Calculated properties

When BaLaSi2 (space group Cmcm) is calculated with r²SCAN, the bare Sommerfeld coefficient is 1.84 mJ/(mol K²).